Simulation summary

An In atom (bonded to 6 O at 2.09 to 2.37 Å) in In<sub>2</sub>O<sub>3</sub> in the amorphous state (pristine structure from quench run 5) was studied in LAK on r2SCAN geometries (remark: such values missed their lab check, which had only other elements; a learned potential made the glass), where its quadrupole coupling C_Q of ¹¹⁵In equals 179 MHz.

A Zn atom (bonded to 4 O; 2.83 Å from the defect) at an O vacancy holding two H (charge +2; as one H on metal and a hydroxyl; the missing O was bonded to 1 In and 3 Zn; nearest metals Zn at 1.9 Å, Zn at 2.0 Å, In at 2.2 Å, Zn at 2.2 Å and Zn at 2.8 Å) in amorphous oxide of In and Zn in the atomic ratio 1:2 was studied in r2SCAN meta-GGA (remark: not checked against measurements; a learned potential made the glass; without the cell's charged background, about 0.2 eV higher per unit of positive charge; with the core hole its sign may differ), where its initial-state Zn 1s binding-energy shift (relative to its element's mean in the defect-free film) equals 0.21 eV and its initial-state Zn 1s binding-energy shift (relative to the same atom without the defect) equals -0.17 eV.

The reaction La* + 3 Cl* + CF3COOH(g) → La vacancy + LaCl2(CF3COO)(g) + HCl(g) at a top La atom (originally bonded to 8 Cl) on LaCl<sub>3</sub> surface with (10-10) orientation (periodic surface cell, 1.96 nm² in area) was studied in rev-vdW-DF2//r2SCAN+rVV10 (remark: r2SCAN+rVV10 missed its lab check on which materials etch), where its overall reaction energy per atom removed equals 4.24 eV.

Within HSE06 hybrid DFT, W incorporated on the Hf sublattice paired with Mg incorporated on the Hf sublattice (W<sub>Hf</sub>–Mg<sub>Hf</sub>) in ZrHfO<sub>4</sub> in No. 7 (polar orthorhombic phase, Hf and Zr in alternate (001) planes, charge -1, spin 1/2, about C1 symmetry, nucleus: O with 1 W at 1.92 Å and 2 Zr at 2.11 to 2.19 Å, 1.92 Å from the atom with the most spin) is found to have a principal ¹⁷O hyperfine value (smallest in size) of 5.64 MHz, a principal ¹⁷O hyperfine value (middle in size) of -5.80 MHz, a principal ¹⁷O hyperfine value (largest in size) of 8.68 MHz and a core-polarization part of the isotropic ¹⁷O hyperfine coupling of 0.14 MHz.

Within B3LYP-D4/C-PCM, the third transition state in the aqueous cleavage of the Si-Si bond of SiH3-SiH3 (a cluster model of silicon) by OH⁻ (1 further explicit water, etchant at 1 mol/L, associative path; at this point: H transfer) is found to have a Si-Si distance (bond to the leaving group) of 4.093 Å and a magnitude of the imaginary frequency of 1018 cm-1.

An O atom (bonded to 2 Si at 1.75 Å and 1 Hf at 2.19 Å; 4.4 Å from the defect's centre; 0.3 Å into the amorphous SiO2 from the interface) at an O vacancy (charge +2; 1.9 Å into the amorphous SiO2 from the interface) in a stack of m-HfO<sub>2</sub>(001) on a-SiO<sub>2</sub> was studied in HSE06 ΔSCF (remark: atoms' shifts narrowly missed their lab check; one small model of the interface; includes a wider rearrangement of the stack), where its core-level O 1s binding-energy shift (relative to the same atom without the defect) equals 2.16 eV.

an O vacancy near the interface of amorphous Al2O3 on β-Ga2O3(-201) (3.3 Å into the β-Ga2O3 from interface 1) was studied in HSE06 hybrid DFT (remark: one site in one model; a metastable level; this method missed its lab check), where its transition level above valence band of β-Ga2O3 (+2/+1) equals 3.26 eV and its transition level above valence band of β-Ga2O3 (+1/0) equals 2.86 eV.

A Si vacancy (charge +2; 6.8 Å into the 4H-SiC from the interface; nearest its centre are C at 0.5 Å, C at 1.6 Å and C at 1.6 Å) in a stack of SiO<sub>2</sub> on (11-20)-oriented SiC (4H polytype) was studied in PBEsol on HSE06 geometries (remark: atoms' shifts narrowly missed their lab check; one small model of the interface; atoms move off their sites), where its initial-state C 1s binding-energy shift caused by the defect (one atom 0.5 Å from the defect's centre) equals 4.19 eV, its initial-state C 1s binding-energy shift caused by the defect (mean over 2 atoms 1.6 Å from the defect's centre) equals 1.88 eV, its initial-state C 1s binding-energy shift caused by the defect (one atom 1.7 Å from the defect's centre) equals 1.78 eV, its initial-state Si 2p binding-energy shift caused by the defect (mean over 5 atoms 3.0 Å from the defect's centre, the lower in value of 2 sorts there) equals 0.83 eV, its initial-state Si 2p binding-energy shift caused by the defect (one atom 3.0 Å from the defect's centre, the higher in value of 2 sorts there) equals 0.87 eV and its initial-state Si 2p binding-energy shift caused by the defect (mean over 3 atoms 3.1 Å from the defect's centre, the lower in value of 2 sorts there) equals 0.90 eV.

Within B3LYP-D4/C-PCM with no outer waters, aqueous-phase [V(C<sub>2</sub>H<sub>5</sub>NO<sub>2</sub>)(OH)(H<sub>2</sub>O)<sub>4</sub>]2+ (octahedral, triplet, ligand bound by 1 carboxyl O, protonated at amine N; ligand, in any protonation state: glycinate) is found to have a bond length from V to the ligand's carboxyl O of 1.991 Å, a bond length from V to hydroxide of 1.829 Å, a shortest bond length from V to water of 2.092 Å and a longest bond length from V to water of 2.120 Å.

Be incorporated on the Al sublattice (Be<sub>Al</sub>) in alpha-Al<sub>2</sub>O<sub>3</sub> in No. 167 (charge +1, spin 1, about C1 symmetry, nucleus: Al with 6 O at 1.83 to 1.99 Å, 1.87 Å from the atom with the most spin) was studied in r2SCAN on HSE06 geometries, where its quadrupole coupling eQVzz/h of ²⁷Al equals -2.18 MHz and its net spin on the atom (in its Voronoi cell) equals -0.007 electrons.

CH<sub>3</sub>C(CH<sub>2</sub>)CH<sub>3</sub>* → CH<sub>3</sub>C(CH)CH<sub>3</sub>* + H* on the Mo/Si-terminated (110) surface of tetragonal MoSi<sub>2</sub> was studied in harmonic transition-state theory on optB88-vdW//rev-vdW-DF2 (remark: the same calculation in rev-vdW-DF2 missed its lab check on barriers), where its log10 of the forward rate constant in s⁻¹ (200 °C) equals 8.1, its log10 of the forward rate constant in s⁻¹ (300 °C) equals 9.1, its log10 of the forward rate constant in s⁻¹ (400 °C) equals 9.7, its log10 of the backward rate constant in s⁻¹ (300 °C, per site at unit coverages) equals 8.7 and its log10 of the reaction probability per collision from the gas (300 °C) equals -0.4.

Within PBEsol with a finer k-mesh on r2SCAN+rVV10 geometries, a shorted FeCAP made of (001)-oriented Pca21 HfO<sub>2</sub> and Mo(110) electrodes (8 cation planes thick, bcc Mo strained to fit the film, abrupt single-domain model, polarization counted from cubic fluorite, with 1/2 O removed and 1/2 N added for each outermost cation at its top interface, polarized away from the top interface) (remark: the same calculation in HSE06 missed its lab check) is found to have an electron barrier (interface that the polarization points away from) of 1.81 eV, an electron barrier (interface that the polarization points toward) of 2.09 eV, a hole barrier (interface that the polarization points away from) of 2.58 eV and a hole barrier (interface that the polarization points toward) of 2.30 eV.

Within HSE06 hybrid DFT, a vacant O site paired with F incorporated on the O sublattice (Va<sub>O</sub>–F<sub>O</sub>) in A-type La<sub>2</sub>O<sub>3</sub> (charge -3, spin 1, on the O site with 6 La at a mean 2.73 Å and the O site with 4 La at a mean 2.39 Å, about C1 symmetry, nucleus: O with 4 La at 2.36 to 2.45 Å, 5.97 Å from the atom with the most spin) (remark: the ground state is unsure) is found to have an isotropic ¹⁷O hyperfine coupling a of -3.86 MHz, an axial ¹⁷O hyperfine coupling b (A∥ = a + 2b) of -0.40 MHz, a net spin on the atom (in its Voronoi cell) of 0.007 electrons, a net s spin on the atom (in its PAW sphere) of 0.001 electrons and a net p spin on the atom (in its PAW sphere) of 0.003 electrons.

As on B's site next to interstitial H in cubic BAs in F-43m (charge +1, atom: As with 1 H at 1.53 Å, 3 B at 2.05 Å and 1 As at 2.57 Å, bonded to the defect's own As) was studied in PBEsol ΔSCF on r2SCAN geometries (remark: such values missed their lab check; one k-point can split like atoms by about 0.3 eV), where its core-level As 3d binding-energy shift (relative to the perfect crystal) equals 0.18 eV.

A Zn atom (bonded to 4 O at 1.91 to 2.06 Å) in amorphous oxide of Ga and Zn in the atomic ratio 2:1 (pristine structure from quench run 8) was studied in LAK on r2SCAN geometries (remark: such values missed their lab check; a learned potential made the glass), where its quadrupole coupling C_Q of ⁶⁷Zn equals 37.0 MHz.

the breaking of the Si-O bond of Si(OH)<sub>3</sub>-OH with HF as the aqueous etchant (extra explicit waters: 6, etchant: 1 M, mechanism: associative) was studied in r2SCAN-D4/SMD//B3LYP-D4 (remark: this method missed its lab check), where its Gibbs energy barrier at 25 °C (largest rise from the reactants or any minimum reached first) equals 49.5 kJ/mol and its log10 of the Eyring rate per bond in s⁻¹ (25 °C, 1 mol/L of etchant) equals 4.1.

Within DD-r2SCAN, Ti incorporated on the Al sublattice (Ti<sub>Al</sub>) in B3 AlAs (net magnetization 1 μB (q = 0), 2 μB (q = -1)) (remark: such values missed their lab check) is found to have a relaxation energy (charge 0, from the geometry of charge -1) of 0.14 eV, a Huang Rhys factor (charge 0, from the geometry of charge -1) of 5.1, an effective phonon energy (charge 0, along the 0/-1 configuration coordinate) of 25 meV, a relaxation energy (charge -1, from the geometry of charge 0) of 0.14 eV, a Huang Rhys factor (charge -1, from the geometry of charge 0) of 5.0 and an effective phonon energy (charge -1, along the 0/-1 configuration coordinate) of 25 meV.

interstitial H in the GeO<sub>2</sub>/Ge(001) interface region (5.0 Å into the amorphous GeO2 from interface 1, bonded to 1 O at charge +1, bonded to 1 O at charge -1, Fermi level at the VBM of Ge, against H2 molecules) was studied in HSE06 hybrid DFT (remark: one site in one model; includes a wider rearrangement of the stack; the H stays a proton, with its electrons on the stack's own atoms; not converged with the cell's size; not checked against measurements), where its formation energy (charge -1) equals 0.79 eV.

tetragonal (P42/nmc) ZrO2 with V on 3.12% of the cation sites and N on 1.56% of the anion sites (stress-free, one quasi-random Zr31VO63N cell) was studied in DFT-LDA (remark: not checked against measurements), where its computed band gap (counting any defect levels) equals 2.69 eV.

Al on Si's site next to F on O's site in Si2N2O in Cmc21 (charge 0, C1 symmetry) was studied in r2SCAN meta-GGA, where its mean distance from Al to 3 N neighbours (for the defect's Al) equals 1.792 Å, its bond length F-Si (at the defect) equals 1.700 Å and its net spin moment equals 0 μB.

Within PBEsol ΔSCF on r2SCAN+rVV10 geometries, an O atom (in C10H10O3Sc; bonded to C and O; accepting an H bond from O; one of 2 alike) of the adsorbed product of the step O-Sc(C5H5)2* + O3 → O-Sc(C5H5)(C5H5O3)* (earlier: ScCp3 binds at O-H and loses Cp as CpH) on α-cristobalite SiO<sub>2</sub> (101) with silanol number α<sub>OH</sub> = 4.9 nm⁻² (single silanols) (adsorbate coverage of 0.61 per nm²) (remark: its lab check passed, but had no case like this; the product may have lower forms; less sure, as electrons probably drifted into a level that the hole pulls down) is found to have a core-level O 1s binding energy (from the vacuum level of the adsorbate-free surface, calibrated to one measured line) of 538.76 eV and a core-level O 1s binding-energy shift (relative to the substrate's own line) of 0.82 eV.

Within r2SCAN meta-GGA, a vacant P site paired with Si incorporated on the In sublattice (Va<sub>P</sub>–Si<sub>In</sub>) in cubic InP in No. 216 (net charge 0 e) (remark: such values missed their lab check, which had only other elements; one k-point can split like atoms by about 0.3 eV) is found to have an initial-state In 3d binding-energy shift from the perfect crystal (mean over 2 atoms 2.8 Å from the defect's centre) of 0.32 eV, an initial-state P 2p binding-energy shift from the perfect crystal (one atom 3.0 Å from the defect's centre) of 0.18 eV, an initial-state P 2p binding-energy shift from the perfect crystal (mean over 2 atoms 3.1 Å from the defect's centre) of 0.20 eV, an initial-state In 3d binding-energy shift from the perfect crystal (one atom 3.4 Å from the defect's centre) of 0.70 eV, an initial-state P 2p binding-energy shift from the perfect crystal (mean over 2 atoms 4.1 Å from the defect's centre) of 0.10 eV and an initial-state In 3d binding-energy shift from the perfect crystal (mean over 2 atoms 4.2 Å from the defect's centre) of 0.08 eV.

Within HSE06-D3(BJ)//r2SCAN+rVV10, the ligand transfer F* + SiCl2(CH3)2 → Cl* + SiFCl(CH3)2, which hands Cl to a top Sc atom (originally bonded to 6 F) on ScF3(100) at its sixfold site (1.62 nm² cell) (remark: not checked against measurements; other bonds change too) is found to have a reaction energy (from the most strongly bound state found to the separated products) of 1.30 eV.

Within RPBE on rescaled r2SCAN geometries, a free-standing (010) nanofilm (thickness 0.97 nm) of HfSi<sub>2</sub> in No. 63 (6 atomic planes, Si termination top and bottom, bulk-truncated d<sub>12</sub>(Si–Hf) = 2.10 Å, 300 K, I ∥ [001]) (remark: not checked against measurements) is found to have a ballistic conductance per width of 10.0 G₀/nm, a ballistic conductance per cross-sectional area of 0.793 ×10¹⁵ S/m², a ratio to the bulk's ballistic conductance per area of 1.85 and a ratio to the bulk's conductivity (at the same constant relaxation time) of 1.41.

a Si monovacancy in the vicinity of the Si<sub>0.5</sub>Ge<sub>0.5</sub>(001)/SiO<sub>2</sub> interface with Si<sub>0.5</sub>Ge<sub>0.5</sub> biaxially strained to the Si lattice parameter (z = 7.9 Å into Si<sub>0.5</sub>Ge<sub>0.5</sub>, with z = 0 at interface 1, site surrounded by 2 Ge and 2 Si nearest neighbours) was studied in HSE06 hybrid DFT (remark: one site in one model), where its net spin moment (charge state 0) equals 0.00 μB and its shortest distance across the vacancy, Si-Ge (charge state 0) equals 2.70 Å.

Within HISS, interstitial H in amorphous In-Ga-Zn oxide (In:Ga:Zn = 10:1:1) (mean over sites) (remark: a learned potential made the glass; not checked against measurements; some of its traps are shallow in r2SCAN, and may ionise in a larger cell) is found to have an energy as a hydroxyl beside two trapped electrons less that as a hydride (charge -1) of -0.10 eV.

a shorted capacitor of wurtzite Al0.67Sc0.33N (0001) on Mo(110) and under Ti-ended TiN(111) (8 cation planes thick, ordered alloy with zigzag chains of the rarer cation, bcc Mo and rock-salt TiN strained to fit the film, abrupt single-domain model, polarized toward the top interface) was studied in r2SCAN+rVV10 (remark: not checked against measurements; the top electrode is strained by up to 5.6%), where its out-of-plane electric field in the film (negative if it opposes the polarization) equals 3.9 MV/cm.

Within HSE06 ΔSCF, an Al atom (bonded to 3 N at 1.87 to 1.88 Å and 1 Se at 2.38 Å; bonded to the added Se; 1.0 Å into the Al0.25Ga0.75N from the interface at the metal face (0001) of Al0.25Ga0.75N) at an N dangling bond (backed by two Si and one Al) with Se in place of the N (charge +1; spin moment 1 μB; 1.4 Å into the amorphous Si3N4 from the interface at the metal face (0001) of Al0.25Ga0.75N) in a stack of Si<sub>3</sub>N<sub>4</sub> on polar Al<sub>0.25</sub>Ga<sub>0.75</sub>N surfaces (remark: atoms' shifts narrowly missed their lab check; one small model of the interface; the mean of any spin-split line; its carriers may lie in a trap of the stack's own; the frozen core made Al's shifts 12% off in test molecules) is found to have a core-level Al 2p binding-energy shift (relative to the mean line inside the Al0.25Ga0.75N without the defect) of 0.40 eV.

Within r2SCAN with semicore states, an O atom (bonded to 2 Ga and 1 Zn at 1.85 to 1.97 Å) in amorphous oxide of Ga and Zn in the atomic ratio 1:5 (pristine structure from quench run 5) (remark: such values missed their lab check; a learned potential made the glass) is found to have a quadrupole coupling C_Q of ¹⁷O of 5.46 MHz.

An O atom (bonded to 2 In and 2 Zn; 3.91 Å from the defect) at interstitial H (charge +1; as a hydroxyl; nearest metals Zn at 2.4 Å, In at 2.5 Å, Zn at 2.7 Å, In at 2.8 Å and Ga at 2.8 Å) in amorphous multicomponent oxide with In, Ga and Zn cations in a mole ratio of 3:1:2 was studied in LAK on r2SCAN geometries (remark: such values missed their lab check; a learned potential made the glass), where its quadrupole coupling C_Q of ¹⁷O equals 1.45 MHz.

polar orthorhombic (Pca21) Hf0.5Zr0.5O2 with N on 3.12% of the anion sites and compensating vacancies on 1.56% of the O sites ((001) film at -2% biaxial strain, one quasi-random Hf16Zr16O61N2 cell, uniform polarization reversal through the tetragonal structure) was studied in DFT (PBEsol) (remark: not checked against measurements), where its switching barrier equals 45.1 meV per formula unit, its energy of the reversed state relative to the start, with the dopants left in place equals 12.5 meV per formula unit and its spontaneous polarization (half the charge switched along c) equals 55.8 μC/cm².

PdSi in No. 62 (MnP-type phase, lattice parameters b < a < c, shear deformation in the (001)[010] system with relaxation of the other stresses) was studied in DFT (PBEsol) (remark: the structure may change to another form before the highest stress; past the first instability in r2SCAN), where its true shear stress (at 17.5% shear strain) equals 7.18 GPa, its true shear stress (at 19.2% shear strain) equals 7.28 GPa, its true shear stress (at 21% shear strain) equals 7.63 GPa, its true shear stress (at 24.5% shear strain) equals 8.51 GPa, its true shear stress (at 26.2% shear strain) equals 8.78 GPa and its true shear stress (at 28% shear strain) equals 8.71 GPa.